[r2SCAN+rVV10 with spin–orbit coupling] substitutional defect P_S in an unsupported 1T-PtS2 sheet one monolayer thick (remark: such values missed their lab check): E(0/+) - E_VBM = -0.03 eV, E_CBM - E(0/+) = 2.04 eV, Fermi-level position of the +1/0 charge-state transition, with the vacuum level as zero = -6.63 eV, E(-/0) - E_VBM = 1.17 eV, E_CBM - E(-/0) = 0.84 eV, Fermi-level position of the 0/-1 charge-state transition, with the vacuum level as zero = -5.42 eV
[G₀W₀@r2SCAN + r2SCAN relaxation energies] alpha-Al2O3 [R-3c], Ge on Al's site (remark: the host's gap may be too narrow; not converged with the cell's size; not checked against measurements): E(-/+) - E_VBM = 6.39 eV
[HSE06] C_Se in free-standing puckered monolayer GeSe (remark: the carrier is lower when delocalised; an unsure charge correction; such values missed their lab check): E(+/2+) - E_VBM = -0.40 eV, E_CBM - E(+/2+) = 2.31 eV, Fermi-level position of the +2/+1 charge-state transition, with the vacuum level as zero = -5.51 eV
[PBEsol on r2SCAN geometries] an extra Ru atom in amorphous TiO2, mean over cells' lowest sites (remark: not checked against measurements; a learned potential made the glass; a charge between them is left out, as it didn't stay on the guest): E(0/2+) - E_VBM = 2.23 eV